The reaction O-H* + SiH3(NiPr2) → O-SiH3* + HNiPr2 (first ligand exchange) on α-quartz SiO2(0001) with 9.7 geminal silanols per nm² (1.44 nm² cell) was studied in HSE06-D3(BJ)//r2SCAN+rVV10 (remark: r2SCAN+rVV10 missed its lab check on barriers; the saddle covers only part of the step), where its forward reaction barrier from the adsorbed state equals 0.24 eV, its transition-state energy relative to the separated reactants equals -0.42 eV, its backward barrier from the adsorbed products equals 0.48 eV and its max(Ej − Ei) over all states i and later states j of the reaction path, including the desorbed state equals 0.31 eV.